Simulation summary

compound, space group, method, "constant-volume specific heat (Cv, 298 K) [J/(g K)]"
RbGaH2, Pnma, r2SCAN, 0.420
O'3-NaNiO2, C2/m, r²SCAN+U, 0.679